compound  system  theory  remark  result
single gas-phase pair of neutral B and Kr atoms  lowest electronic state found, classical scattering by the repulsive part of the potential, by centre-of-mass energy  scalar-relativistic r2SCAN  not checked against measurements  momentum-transfer cross section (at 100 eV) 2.53 Å²; momentum-transfer cross section (at 300 eV) 1.31 Å²; momentum-transfer cross section (at 1000 eV) 0.568 Å²; momentum-transfer cross section (at 3000 eV) 0.229 Å²
single gas-phase pair of neutral P and Te atoms  lowest electronic state found, classical scattering by the repulsive part of the potential, by centre-of-mass energy  scalar-relativistic r2SCAN  not checked against measurements  momentum-transfer cross section (at 100 eV) 4.34 Å²; momentum-transfer cross section (at 300 eV) 2.54 Å²; momentum-transfer cross section (at 1000 eV) 1.31 Å²; momentum-transfer cross section (at 3000 eV) 0.622 Å²
single gas-phase pair of neutral C and As atoms  lowest electronic state found, classical scattering by the repulsive part of the potential, by centre-of-mass energy  scalar-relativistic ωB97M-V  not checked against measurements  momentum-transfer cross section (at 100 eV) 2.28 Å²; momentum-transfer cross section (at 300 eV) 1.25 Å²; momentum-transfer cross section (at 1000 eV) 0.575 Å²; momentum-transfer cross section (at 3000 eV) 0.242 Å²
single gas-phase pair of neutral Xe and Cs atoms  lowest electronic state found, classical scattering by the repulsive part of the potential, by centre-of-mass energy  scalar-relativistic CCSD(T)  not checked against measurements  momentum-transfer cross section (at 100 eV) 7.25 Å²; momentum-transfer cross section (at 300 eV) 4.25 Å²
single gas-phase pair of neutral Rh and Sb atoms  lowest electronic state found, classical scattering by the repulsive part of the potential, by centre-of-mass energy  scalar-relativistic MP2  not checked against measurements; far from CCSD(T), as second order isn't enough  momentum-transfer cross section (at 100 eV) 5.29 Å²
single gas-phase pair of neutral N and Si atoms  lowest electronic state found, classical scattering by the repulsive part of the potential, by centre-of-mass energy  scalar-relativistic r2SCAN  not checked against measurements; the basis may hold a barely bound electron too tightly  momentum-transfer cross section (at 3000 eV) 0.156 Å²
an isolated pair of neutral B and Y atoms  lowest electronic state found, classical scattering by the repulsive part of the potential, by centre-of-mass energy  scalar-relativistic LDA  not checked against measurements  momentum-transfer cross section (at 100 eV) 2.38 Å²; momentum-transfer cross section (at 300 eV) 1.33 Å²; momentum-transfer cross section (at 1000 eV) 0.594 Å²; momentum-transfer cross section (at 3000 eV) 0.247 Å²
an isolated pair of neutral Cu and La atoms  lowest electronic state found, classical scattering by the repulsive part of the potential, by centre-of-mass energy  scalar-relativistic LDA  not checked against measurements  momentum-transfer cross section (at 100 eV) 4.21 Å²; momentum-transfer cross section (at 300 eV) 2.74 Å²; momentum-transfer cross section (at 1000 eV) 1.58 Å²; momentum-transfer cross section (at 3000 eV) 0.843 Å²
single gas-phase pair of neutral Se and Hf atoms  lowest electronic state found, classical scattering by the repulsive part of the potential, by centre-of-mass energy  scalar-relativistic r2SCAN  not checked against measurements  momentum-transfer cross section (at 100 eV) 4.77 Å²; momentum-transfer cross section (at 300 eV) 3.04 Å²; momentum-transfer cross section (at 1000 eV) 1.70 Å²; momentum-transfer cross section (at 3000 eV) 0.955 Å²
an isolated pair of neutral K and Hf atoms  lowest electronic state found, classical scattering by the repulsive part of the potential, by centre-of-mass energy  scalar-relativistic r2SCAN  not checked against measurements  momentum-transfer cross section (at 100 eV) 4.34 Å²; momentum-transfer cross section (at 300 eV) 2.62 Å²; momentum-transfer cross section (at 1000 eV) 1.40 Å²; momentum-transfer cross section (at 3000 eV) 0.729 Å²
single gas-phase pair of neutral N and O atoms  lowest electronic state found, classical scattering by the repulsive part of the potential, by centre-of-mass energy  scalar-relativistic Hartree-Fock  not checked against measurements  momentum-transfer cross section (at 100 eV) 1.15 Å²; momentum-transfer cross section (at 300 eV) 0.660 Å²; momentum-transfer cross section (at 1000 eV) 0.265 Å²; momentum-transfer cross section (at 3000 eV) 0.0884 Å²
pair of neutral Cr atoms in vacuum  lowest electronic state found, classical scattering by the repulsive part of the potential, by centre-of-mass energy  scalar-relativistic CCSD(T)  not checked against measurements; less sure, as one determinant describes the pair poorly  momentum-transfer cross section (at 100 eV) 2.74 Å²; momentum-transfer cross section (at 300 eV) 1.75 Å²; momentum-transfer cross section (at 1000 eV) 0.987 Å²; momentum-transfer cross section (at 3000 eV) 0.500 Å²